DFT results

RbNaZn₂P₂ (P-3m1, No. 164), C-on-P substitution
functional: r²SCAN with HSE06 band edges
no-phonon line energy for electron trapping by the defect in charge state 0: 1.22 eV
lattice relaxation energy for electron capture by the 0 charge state: 0.30 eV
avg. phonon energy (e⁻ capture at q = 0): 26 meV
lower limit of the Huang-Rhys parameter for electron capture at q = 0: 11.6
classical electron capture barrier for charge state 0: 0.71 eV
peak photon energy emitted if electron capture by the 0 charge state is radiative: 0.92 eV

Mg₆SeS₅ (C2/m, No. 12), Mg monovacancy, 8j site at (0.24, 0.33, 0.75)
functional: r²SCAN with HSE06 band edges
no-phonon line energy for electron trapping by the defect in charge state -1: 2.59 eV
lattice relaxation energy for electron capture by the -1 charge state: 0.55 eV
avg. phonon energy (e⁻ capture at q = -1): 34 meV
lower limit of the Huang-Rhys parameter for electron capture at q = -1: 16.1
classical electron capture barrier for charge state -1: 1.89 eV
peak photon energy emitted if electron capture by the -1 charge state is radiative: 2.04 eV

akimotoite (MgSiO₃), Si monovacancy
functional: r²SCAN with HSE06 band edges
remark: further charges may be stable
no-phonon line energy for electron trapping by the defect in charge state -3: 3.06 eV
lattice relaxation energy for electron capture by the -3 charge state: 1.54 eV
avg. phonon energy (e⁻ capture at q = -3): 82 meV
lower limit of the Huang-Rhys parameter for electron capture at q = -3: 18.9
classical electron capture barrier for charge state -3: 0.37 eV
peak photon energy emitted if electron capture by the -3 charge state is radiative: 1.52 eV

Sr2YSbO6 (P21/c), O vacancy, site 4e at 0.19 0.02 0.27
functional: r²SCAN with HSE06 band edges
remark: further charges may be stable
no-phonon line energy for electron trapping by the defect in charge state +1: 2.94 eV
lattice relaxation energy for electron capture by the +1 charge state: 1.32 eV
avg. phonon energy (e⁻ capture at q = +1): 54 meV
lower limit of the Huang-Rhys parameter for electron capture at q = +1: 24.3
classical electron capture barrier for charge state +1: 0.50 eV
peak photon energy emitted if electron capture by the +1 charge state is radiative: 1.62 eV

HfZrO4 (P-1), interstitial Zr
functional: HSE06
remark: further charges may be stable
zero-phonon energy for hole capture at a centre of charge +3: 2.85 eV
Franck–Condon relaxation energy on hole trapping by the +3 charge state: 0.89 eV
E_em (radiative h⁺ capture, initial charge +3): 1.96 eV
free-to-bound emission linewidth at room temperature (hole capture in charge state +3): 0.62 eV

Na₂CuH₃ (Cmce, No. 64), H interstitial
functional: r²SCAN with HSE06 band edges
no-phonon line energy for electron trapping by the defect in charge state 0: 1.83 eV
lattice relaxation energy for electron capture by the 0 charge state: 1.28 eV

rhombohedral BaTiO₃, Cu-on-Ti substitution
functional: HSE06
remark: further charges may be stable
zero-phonon energy for hole capture at a centre of charge -3: 3.02 eV
Franck–Condon relaxation energy on hole trapping by the -3 charge state: 0.83 eV
⟨ħω⟩ (h⁺ capture, initial q = -3): 74 meV
Huang–Rhys factor S (lower bound, hole capture, q = -3): 11.2
crossing-point barrier for nonradiative multiphonon hole capture by the center in charge state -3: 1.44 eV
E_em (radiative h⁺ capture, initial charge -3): 2.19 eV

inverse spinel Mg₂SnO₄ (Imma, No. 74), N-on-O substitution, 8i site at (0.23, 0.25, 0.0)
functional: r²SCAN with HSE06 band edges
zero-phonon energy for hole capture at a centre of charge -1: 2.47 eV
Franck–Condon relaxation energy on hole trapping by the -1 charge state: 1.02 eV
⟨ħω⟩ (h⁺ capture, initial q = -1): 57 meV
Huang–Rhys factor S (lower bound, hole capture, q = -1): 17.9
crossing-point barrier for nonradiative multiphonon hole capture by the center in charge state -1: 0.52 eV
E_em (radiative h⁺ capture, initial charge -1): 1.46 eV